1. low-density non-crystalline InGaZnO4 (mass density 5.53 g/cm³), In atom (with a share of the trapped electrons; neighbours O at 2.16, 2.23, 2.28 and 2.42 Å; nearest metal In at 2.86 Å; 3.99 Å from the defect) at interstitial H (charge -1; as a hydroxyl; nearest metals Zn at 2.5 Å, Zn at 2.5 Å, In at 2.6 Å, Ga at 2.7 Å and Ga at 2.9 Å): r²SCAN (remark: not checked against measurements; a learned potential made the glass; metals trap two of the electrons, and in HSE06 such forms are almost never as stable as charge +1; without the cell's charged background, about 0.2 eV higher per unit of positive charge; with the core hole its sign may differ) initial-state indium 1s core-electron binding energy minus its mean value in the film without defects 0.64 eV, In 1s binding energy shift in the initial-state approximation, relative to the same atom without the defect 0.24 eV